DFT results

At the HSE06 level, CoPt2In3 (#164) shows a calculated bandgap of 0.0 eV.
At the PET-MAD-S 1.6 (machine-learned potential) level, Ca2N2Br (C2/c) (+0.5% biaxial strain in the (010) plane) shows a volume of 18 Å³ per atom.